First-principles data

At the HSE06 + spin-orbit coupling level, hole-type charge carriers in stillwellite-type PbBPO5 shows a 300 K Seebeck coefficient when doped to 1e+18 carriers per cubic centimeter of 725 μV K⁻¹, a 300 K Seebeck coefficient when doped to 1e+19 carriers per cubic centimeter of 526 μV K⁻¹, a 300 K Seebeck coefficient when doped to 1e+20 carriers per cubic centimeter of 328 μV K⁻¹ and a 300 K Seebeck coefficient when doped to 1e+21 carriers per cubic centimeter of 134 μV K⁻¹.

According to HSE06 + spin-orbit coupling, hole-type charge carriers in AlSb has a 300 K Seebeck coefficient when doped to 1e+18 carriers per cubic centimeter of 431 μV K⁻¹, a 300 K Seebeck coefficient when doped to 1e+19 carriers per cubic centimeter of 239 μV K⁻¹, a 300 K Seebeck coefficient when doped to 1e+20 carriers per cubic centimeter of 88 μV K⁻¹ and a 300 K Seebeck coefficient when doped to 1e+21 carriers per cubic centimeter of 30 μV K⁻¹.